First-principles data

## a-InZnO (In:Zn = 1:2), O atom (bonded to 2 In and 2 Zn; 3.50 Å from the defect) at an O vacancy holding two H (charge 0; as two H on metals; the missing O was bonded to 1 In and 3 Zn; nearest metals Zn at 1.8 Å, In at 1.8 Å, Zn at 2.2 Å, Zn at 2.7 Å and In at 3.2 Å)
LAK on r2SCAN geometries results
remark: such values missed their lab check; a learned potential made the glass
C_Q(¹⁷O): -3.11 MHz

## amorphous In-Ga oxide (In:Ga = 1:1), O atom (bonded to 2 In and 2 Ga at 1.92 to 2.39 Å), defect-free, quenched sample 8
r²SCAN results
remark: such values missed their lab check; a learned potential made the glass
C_Q(¹⁷O): 2.82 MHz
quadrupole asymmetry parameter η: 0.69